First-principles data

orthorhombic AlGaB2N4 [No. 38]
functional: r²SCAN+D3(BJ)
remark: doubtful: it includes the strain energy of another functional's geometry
enthalpy of mixing ΔH_mix from the Amm2 end members AlB3N4 and AlGa3N4: 152.0 meV atom⁻¹

orthorhombic AlGa2BN4 [No. 38]
functional: PBEsol+D3(BJ)
remark: doubtful: it includes the strain energy of another functional's geometry
enthalpy of mixing ΔH_mix from the Amm2 end members AlB3N4 and AlGa3N4: 148.7 meV atom⁻¹